Calculated properties

PdPtSi [#12] | PBE | density of states within about 0.4 eV of the Fermi level 0.335 states/eV per atom